First-principles data

| formula | symmetry | system | functional | remark | result |
|---|---|---|---|---|---|
| TiAl | P4/mmm | N migration by the interstitial mechanism, in the fastest direction, within the (001) plane | PBEsol + harmonic transition-state theory on rescaled r²SCAN geometries and vibrations | not checked against measurements; run without spin, though r2SCAN would give the crystal moments; reaching this path from the most stable site may cost more | log10 of the diffusivity in m²/s (100 °C) -36.2; log10 of the diffusivity in m²/s (400 °C) -22.8; log10 of the diffusivity in m²/s (800 °C) -16.6; activation energy of diffusion (Arrhenius slope at 400 °C) 2.22 eV; log10 of the diffusion prefactor D0 in m²/s (400 °C) -6.2 |
| copper | No. 225 | Oᵢ diffusion | r²SCAN+rVV10 + harmonic transition-state theory on rescaled r²SCAN geometries and vibrations | the same calculation in r2SCAN missed its lab check on diffusivities | log10 of the diffusivity in m²/s (100 °C) -14.9; log10 of the diffusivity in m²/s (400 °C) -11.1; log10 of the diffusivity in m²/s (800 °C) -9.3; activation energy of diffusion (Arrhenius slope at 400 °C) 0.63 eV; log10 of the diffusion prefactor D0 in m²/s (400 °C) -6.3 |
| an extra O atom in amorphous Ru72B28 | - | mean over cells, no tunneling | r²SCAN + harmonic transition-state theory | not checked against measurements; leaves out a cell with no converged saddle; for H in metallic glasses such barriers are mostly above the measured ones; a learned potential made the glass; may be off by several orders of magnitude | log10 of the diffusivity in m²/s (25 °C) -33.5; log10 of the diffusivity in m²/s (100 °C) -28.2; log10 of the diffusivity in m²/s (400 °C) -18.6 |
| divanadium nitride | No. 162 | Hᵢ diffusion, along [001], the slowest diffusion direction, tunneling neglected | PBEsol + harmonic transition-state theory on rescaled r²SCAN geometries and vibrations | not checked against measurements; reaching this path from the most stable site may cost more | log10 of the diffusivity in m²/s (100 °C) -24.4; log10 of the diffusivity in m²/s (400 °C) -16.1; log10 of the diffusivity in m²/s (800 °C) -12.3; activation energy of diffusion (Arrhenius slope at 400 °C) 1.36 eV; log10 of the diffusion prefactor D0 in m²/s (400 °C) -5.9 |
| ruthenium monosilicide | No. 221 | Oᵢ diffusion | r²SCAN+rVV10 + harmonic transition-state theory on rescaled r²SCAN geometries and vibrations | not checked against measurements; most of the impurity would be trapped at vacancies, so a measured diffusivity would be lower; reaching this path from the most stable site may cost more | log10 of the diffusivity in m²/s (100 °C) -14.6; log10 of the diffusivity in m²/s (400 °C) -11.3; log10 of the diffusivity in m²/s (800 °C) -9.7; activation energy of diffusion (Arrhenius slope at 400 °C) 0.55 eV; log10 of the diffusion prefactor D0 in m²/s (400 °C) -7.2 |
| an extra N atom in amorphous Ti37Al27C36 | - | mean over cells, no tunneling | RPBE + harmonic transition-state theory on rescaled r²SCAN geometries and vibrations | not checked against measurements; the glass itself settled at a site, which makes this unsure; for H in metallic glasses such barriers are mostly above the measured ones; a learned potential made the glass; may be off by several orders of magnitude | log10 of the diffusivity in m²/s (25 °C) -32.3; log10 of the diffusivity in m²/s (100 °C) -27.2; log10 of the diffusivity in m²/s (400 °C) -18.0 |
| TiN | Fm-3m | Cl migration by the interstitial mechanism, at rest Cl takes a site of N and pushes that atom out | PBEsol + harmonic transition-state theory on rescaled r²SCAN geometries and vibrations | not checked against measurements; the small cell strains the interstitial, raising its energy; the small cell strains the saddle, raising its energy; most of the impurity would be trapped at vacancies, so a measured diffusivity would be lower | log10 of the diffusivity in m²/s (100 °C) -46.0; log10 of the diffusivity in m²/s (400 °C) -28.8; log10 of the diffusivity in m²/s (800 °C) -20.9; activation energy of diffusion (Arrhenius slope at 400 °C) 2.84 eV; log10 of the diffusion prefactor D0 in m²/s (400 °C) -7.5 |
| zirconium diboride | No. 191 | Hᵢ diffusion, tunnelling ignored, direction of most rapid transport, along the (001) planes | r²SCAN+rVV10 + harmonic transition-state theory on rescaled r²SCAN geometries and vibrations | not checked against measurements | log10 of the diffusivity in m²/s (100 °C) -13.2; log10 of the diffusivity in m²/s (400 °C) -10.3; log10 of the diffusivity in m²/s (800 °C) -8.8; activation energy of diffusion (Arrhenius slope at 400 °C) 0.50 eV; log10 of the diffusion prefactor D0 in m²/s (400 °C) -6.5 |
| titanium trialuminide | No. 139 | Oᵢ diffusion, along the fastest diffusion direction, nearly isotropic | RPBE + harmonic transition-state theory on rescaled r²SCAN geometries and vibrations | not checked against measurements | log10 of the diffusivity in m²/s (100 °C) -10.5; log10 of the diffusivity in m²/s (400 °C) -8.8; log10 of the diffusivity in m²/s (800 °C) -8.0; activation energy of diffusion (Arrhenius slope at 400 °C) 0.31 eV; log10 of the diffusion prefactor D0 in m²/s (400 °C) -6.5 |
| copper dialuminide | No. 140 | Nᵢ diffusion, in the (001) plane, where transport is slowest | PBEsol + harmonic transition-state theory on rescaled r²SCAN geometries and vibrations | not checked against measurements | log10 of the diffusivity in m²/s (100 °C) -37.8; log10 of the diffusivity in m²/s (400 °C) -23.4; log10 of the diffusivity in m²/s (800 °C) -16.7; activation energy of diffusion (Arrhenius slope at 400 °C) 2.40 eV; log10 of the diffusion prefactor D0 in m²/s (400 °C) -5.4 |
| Ti | P63/mmc | C migration by the interstitial mechanism, in the fastest direction, within the (001) plane | r²SCAN+rVV10 + harmonic transition-state theory on rescaled r²SCAN geometries and vibrations | the same calculation in r2SCAN missed its lab check on diffusivities | log10 of the diffusivity in m²/s (100 °C) -32.7; log10 of the diffusivity in m²/s (400 °C) -20.8; log10 of the diffusivity in m²/s (800 °C) -15.3; activation energy of diffusion (Arrhenius slope at 400 °C) 1.98 eV; log10 of the diffusion prefactor D0 in m²/s (400 °C) -5.9 |
| tantalum carbide | No. 225 | Oᵢ diffusion | PBEsol + harmonic transition-state theory on rescaled r²SCAN geometries and vibrations | not checked against measurements; most of the impurity would be trapped at vacancies, so a measured diffusivity would be lower | log10 of the diffusivity in m²/s (100 °C) -18.2; log10 of the diffusivity in m²/s (400 °C) -13.1; log10 of the diffusivity in m²/s (800 °C) -10.7; activation energy of diffusion (Arrhenius slope at 400 °C) 0.86 eV; log10 of the diffusion prefactor D0 in m²/s (400 °C) -6.7 |
| molybdenum mononitride | No. 62 | Hᵢ diffusion, along [100], the slowest diffusion direction, tunneling neglected | r²SCAN+rVV10 + harmonic transition-state theory on rescaled r²SCAN geometries and vibrations | not checked against measurements; most of the impurity would be trapped at vacancies, so a measured diffusivity would be lower | log10 of the diffusivity in m²/s (100 °C) -15.1; log10 of the diffusivity in m²/s (400 °C) -11.0; log10 of the diffusivity in m²/s (800 °C) -9.3; activation energy of diffusion (Arrhenius slope at 400 °C) 0.65 eV; log10 of the diffusion prefactor D0 in m²/s (400 °C) -6.2 |
| TiSi2 | Fddd | O migration by the interstitial mechanism, with a the shortest axis and c the longest, in the fastest direction, along [100] | PBEsol + harmonic transition-state theory on rescaled r²SCAN geometries and vibrations | not checked against measurements; reaching this path from the most stable site may cost more | log10 of the diffusivity in m²/s (100 °C) -13.5; log10 of the diffusivity in m²/s (400 °C) -10.3; log10 of the diffusivity in m²/s (800 °C) -8.9; activation energy of diffusion (Arrhenius slope at 400 °C) 0.52 eV; log10 of the diffusion prefactor D0 in m²/s (400 °C) -6.4 |
| ScAl | Pm-3m | Cl migration by the interstitial mechanism | PBEsol + harmonic transition-state theory on rescaled r²SCAN geometries and vibrations | not checked against measurements; most of the impurity would be trapped at vacancies, so a measured diffusivity would be lower | log10 of the diffusivity in m²/s (100 °C) -24.2; log10 of the diffusivity in m²/s (400 °C) -16.2; log10 of the diffusivity in m²/s (800 °C) -12.5; activation energy of diffusion (Arrhenius slope at 400 °C) 1.34 eV; log10 of the diffusion prefactor D0 in m²/s (400 °C) -6.2 |
| palladium silicide | No. 189 | Oᵢ diffusion, in the (001) plane, where transport is slowest | PBEsol + harmonic transition-state theory on rescaled r²SCAN geometries and vibrations | not checked against measurements; one saddle of the network is mostly a move of host atoms, with an assumed prefactor; reaching this path from the most stable site may cost more | log10 of the diffusivity in m²/s (100 °C) -27.4; log10 of the diffusivity in m²/s (400 °C) -18.4; log10 of the diffusivity in m²/s (800 °C) -14.4; activation energy of diffusion (Arrhenius slope at 400 °C) 1.47 eV; log10 of the diffusion prefactor D0 in m²/s (400 °C) -7.4 |
| TiSi | Pnma | C migration by the interstitial mechanism, in the slowest direction, along [001] | r²SCAN+rVV10 + harmonic transition-state theory on rescaled r²SCAN geometries and vibrations | not checked against measurements; reaching this path from the most stable site may cost more | log10 of the diffusivity in m²/s (100 °C) -30.5; log10 of the diffusivity in m²/s (400 °C) -19.7; log10 of the diffusivity in m²/s (800 °C) -14.6; activation energy of diffusion (Arrhenius slope at 400 °C) 1.81 eV; log10 of the diffusion prefactor D0 in m²/s (400 °C) -6.2 |
| nickel monosilicide | No. 62 | Nᵢ diffusion, along [010], the slowest diffusion direction | RPBE + harmonic transition-state theory on rescaled r²SCAN geometries and vibrations | not checked against measurements; one hop wasn't confirmed by a DFT saddle, so a barrier may be higher; reaching this path from the most stable site may cost more | log10 of the diffusivity in m²/s (100 °C) -18.1; log10 of the diffusivity in m²/s (400 °C) -12.8; log10 of the diffusivity in m²/s (800 °C) -10.3; activation energy of diffusion (Arrhenius slope at 400 °C) 0.89 eV; log10 of the diffusion prefactor D0 in m²/s (400 °C) -6.2 |
| osmium | No. 194 | Oᵢ diffusion, in the (001) plane, where transport is slowest | RPBE + harmonic transition-state theory on rescaled r²SCAN geometries and vibrations | the same calculation in r2SCAN missed its lab check on diffusivities; most of the impurity would be trapped at vacancies, so a measured diffusivity would be lower; reaching this path from the most stable site may cost more | log10 of the diffusivity in m²/s (100 °C) -34.2; log10 of the diffusivity in m²/s (400 °C) -21.7; log10 of the diffusivity in m²/s (800 °C) -15.9; activation energy of diffusion (Arrhenius slope at 400 °C) 2.08 eV; log10 of the diffusion prefactor D0 in m²/s (400 °C) -6.1 |
| Ir | Fm-3m | S migration by the interstitial mechanism | r²SCAN+rVV10 + harmonic transition-state theory on rescaled r²SCAN geometries and vibrations | not checked against measurements; the small cell strains the interstitial, raising its energy; the small cell strains the saddle, raising its energy; most of the impurity would be trapped at vacancies, so a measured diffusivity would be lower | log10 of the diffusivity in m²/s (100 °C) -31.9; log10 of the diffusivity in m²/s (400 °C) -20.5; log10 of the diffusivity in m²/s (800 °C) -15.1; activation energy of diffusion (Arrhenius slope at 400 °C) 1.91 eV; log10 of the diffusion prefactor D0 in m²/s (400 °C) -6.2 |
| TiB2 | P6/mmm | O migration by the interstitial mechanism, in the slowest direction, along [001] | RPBE + harmonic transition-state theory on rescaled r²SCAN geometries and vibrations | not checked against measurements; most of the impurity would be trapped at vacancies, so a measured diffusivity would be lower | log10 of the diffusivity in m²/s (100 °C) -19.1; log10 of the diffusivity in m²/s (400 °C) -13.1; log10 of the diffusivity in m²/s (800 °C) -10.3; activation energy of diffusion (Arrhenius slope at 400 °C) 0.99 eV; log10 of the diffusion prefactor D0 in m²/s (400 °C) -5.6 |
| an extra C atom in amorphous TiSi | - | mean over cells, no tunneling | PBEsol + harmonic transition-state theory on rescaled r²SCAN geometries and vibrations | not checked against measurements; for H in metallic glasses such barriers are mostly above the measured ones; a learned potential made the glass; may be off by several orders of magnitude | log10 of the diffusivity in m²/s (25 °C) -43.3; log10 of the diffusivity in m²/s (100 °C) -35.9; log10 of the diffusivity in m²/s (400 °C) -22.8 |
| one fluorine atom introduced into the amorphous Ta₂N structure | - | averaged over structural models, excluding tunneling | PBEsol + harmonic transition-state theory on rescaled r²SCAN geometries and vibrations | not checked against measurements; a cell of the glass isn't fully settled; a most stable site has a host atom moved to another place, and a lower one may have been missed; for H in metallic glasses such barriers are mostly above the measured ones; a learned potential made the glass; may be off by several orders of magnitude | log10 of the diffusivity in m²/s (25 °C) -55.1; log10 of the diffusivity in m²/s (100 °C) -45.4; log10 of the diffusivity in m²/s (400 °C) -28.2 |
| zirconium nitride | No. 225 | Fᵢ diffusion | r²SCAN + harmonic transition-state theory | not checked against measurements | log10 of the diffusivity in m²/s (100 °C) -30.3; log10 of the diffusivity in m²/s (400 °C) -19.5; log10 of the diffusivity in m²/s (800 °C) -14.5; activation energy of diffusion (Arrhenius slope at 400 °C) 1.78 eV; log10 of the diffusion prefactor D0 in m²/s (400 °C) -6.2 |
| dinickel silicide | No. 62 | Hᵢ diffusion, tunneling neglected, along the fastest direction [010] | PBEsol + harmonic transition-state theory on rescaled r²SCAN geometries and vibrations | not checked against measurements; reaching this path from the most stable site may cost more | log10 of the diffusivity in m²/s (100 °C) -13.1; log10 of the diffusivity in m²/s (400 °C) -9.9; log10 of the diffusivity in m²/s (800 °C) -8.4; activation energy of diffusion (Arrhenius slope at 400 °C) 0.53 eV; log10 of the diffusion prefactor D0 in m²/s (400 °C) -6.0 |
| tantalum disilicide | No. 180 | Fᵢ diffusion, along the fastest diffusion direction, nearly isotropic | RPBE + harmonic transition-state theory on rescaled r²SCAN geometries and vibrations | not checked against measurements; most of the impurity would be trapped at vacancies, so a measured diffusivity would be lower | log10 of the diffusivity in m²/s (100 °C) -13.4; log10 of the diffusivity in m²/s (400 °C) -10.4; log10 of the diffusivity in m²/s (800 °C) -9.0; activation energy of diffusion (Arrhenius slope at 400 °C) 0.48 eV; log10 of the diffusion prefactor D0 in m²/s (400 °C) -6.7 |
| OsAl | Pm-3m | Cl migration by the interstitial mechanism | r²SCAN+rVV10 + harmonic transition-state theory on rescaled r²SCAN geometries and vibrations | not checked against measurements; the small cell strains the saddle, raising its energy; the barrier differs much at the rougher settings that chose the path; most of the impurity would be trapped at vacancies, so a measured diffusivity would be lower | log10 of the diffusivity in m²/s (100 °C) -20.9; log10 of the diffusivity in m²/s (400 °C) -14.4; log10 of the diffusivity in m²/s (800 °C) -11.4; activation energy of diffusion (Arrhenius slope at 400 °C) 1.08 eV; log10 of the diffusion prefactor D0 in m²/s (400 °C) -6.4 |
| one hydrogen atom introduced into the amorphous Ti₃₅Si₂₂N₄₃ structure | - | averaged over structural models, excluding tunneling | PBEsol + harmonic transition-state theory on rescaled r²SCAN geometries and vibrations | not checked against measurements; for H in metallic glasses such barriers are mostly above the measured ones; a learned potential made the glass; may be off by several orders of magnitude | log10 of the diffusivity in m²/s (25 °C) -26.8; log10 of the diffusivity in m²/s (100 °C) -22.7; log10 of the diffusivity in m²/s (400 °C) -15.3 |
| nickel monoaluminide | No. 221 | Hᵢ diffusion, quantum tunnelling not included | r²SCAN+rVV10 + harmonic transition-state theory on rescaled r²SCAN geometries and vibrations | not checked against measurements | log10 of the diffusivity in m²/s (100 °C) -14.0; log10 of the diffusivity in m²/s (400 °C) -10.5; log10 of the diffusivity in m²/s (800 °C) -8.9; activation energy of diffusion (Arrhenius slope at 400 °C) 0.57 eV; log10 of the diffusion prefactor D0 in m²/s (400 °C) -6.2 |
| tantalum hemicarbide | No. 164 | Hᵢ diffusion, along [001], the slowest diffusion direction, tunneling neglected | r²SCAN + harmonic transition-state theory | not checked against measurements | log10 of the diffusivity in m²/s (100 °C) -44.2; log10 of the diffusivity in m²/s (400 °C) -26.8; log10 of the diffusivity in m²/s (800 °C) -18.8; activation energy of diffusion (Arrhenius slope at 400 °C) 2.89 eV; log10 of the diffusion prefactor D0 in m²/s (400 °C) -5.2 |
| hafnium nitride | No. 225 | Hᵢ diffusion, quantum tunnelling not included | PBEsol + harmonic transition-state theory on rescaled r²SCAN geometries and vibrations | not checked against measurements | log10 of the diffusivity in m²/s (100 °C) -25.8; log10 of the diffusivity in m²/s (400 °C) -16.9; log10 of the diffusivity in m²/s (800 °C) -12.8; activation energy of diffusion (Arrhenius slope at 400 °C) 1.48 eV; log10 of the diffusion prefactor D0 in m²/s (400 °C) -5.8 |
| Co | Fm-3m | O migration by the interstitial mechanism, ferromagnetic | r²SCAN + harmonic transition-state theory on rescaled RPBE geometries and vibrations | the same calculation in RPBE missed its lab check on diffusivities; this functional tends to overestimate metals' moments | log10 of the diffusivity in m²/s (100 °C) -23.6; log10 of the diffusivity in m²/s (400 °C) -15.9; log10 of the diffusivity in m²/s (800 °C) -12.4; activation energy of diffusion (Arrhenius slope at 400 °C) 1.27 eV; log10 of the diffusion prefactor D0 in m²/s (400 °C) -6.4 |